Task: estimate the DFT-LDA result for AgAl3 (Pm-3m, #221).
Answer: density of states N(E) averaged over approximately E_F ± 0.2 eV 0.338 states/eV per atom and Fermi velocity averaged over the Fermi surface 12.93 10⁵ m/s

Task: estimate the PET-OMAD-S (machine-learned potential) result for BaPtSi (P2_13, #198).
Answer: enthalpy of formation -0.96 eV/atom

Task: estimate the rigid-ion Morse (force field) result for SnO2 (stannic oxide) (R32, #155).
Answer: lowest Γ-point phonon frequency excluding acoustic modes (imaginary reported as negative) 56.57 cm⁻¹

Q: What does GGA-PBE give for a two-dimensional structure of TaMoS4?
A: The E_vac − E_F is 5.95 eV.

Q: What does rigid-ion Morse (force field) give for Ba2SrTi3O9 (Cm) (+1.5% biaxial strain in the (001) plane) (remark: doubtful)?
A: The atomic volume is 12.8 A^3/atom.

Q: What does r²SCAN give for In2AlAs3 (Pm, #6)?
A: The atomic volume is 26.4 A^3/atom.

Task: estimate the HSE06@PBE result for Li6ZnO4 (P4_2/nmc, #137).
Answer: calculated energy gap 5.32 eV

Task: estimate the MACE-MPA-0 (machine-learned potential) result for Cu2CoMnO4 (I-4m2, #119) ((001) in-plane biaxial strain of -1%) (remark: doubtful: it relaxed to a cell whose proportions differ from the given one's by over 8%).
Answer: atomic volume 10.6 A^3/atom

Q: What does PBE+D3(BJ) give for AlB2N2P (Cm, #8) (uniaxial strain ε = -1% along [001])?
A: The strain energy is 0.181 meV atom⁻¹ and the axial stress under uniaxial loading (tensile positive) is -0.302 GPa.

Task: estimate the GGA-PBEsol result for SrZn2N2 (P2/m, #10) (uniaxial strain ε = -1.6% along [100]).
Answer: atomic volume 14.4 A^3/atom

Task: estimate the PET-OMat-S (machine-learned potential) result for AlTaC2 (P3m1, #156).
Answer: atomic volume 12.1 A^3/atom

Q: What does r²SCAN+D3(BJ) give for B3 aluminium antimonide?
A: The E − E_WZ is -7.76 meV atom⁻¹.

Q: What does rev-vdW-DF2 give for In2TeSe (P6_3mc, #186)?
A: The enthalpy of formation is -0.37 eV/atom.

Task: estimate the LDA (VWN) result for TaNbC2 (P-6, #174) (P = 10 GPa).
Answer: density of states N(E) averaged over approximately E_F ± 0.4 eV 0.530 states/eV per atom

Task: estimate the PET-MAD-S 1.6 (machine-learned potential) result for HfMoNb2N4 (Pmm2, #25).
Answer: atomic volume 10.7 A^3/atom

Task: estimate the GGA-PBE result for TiMoN (Cmmm, #65).
Answer: atomic volume 12.3 A^3/atom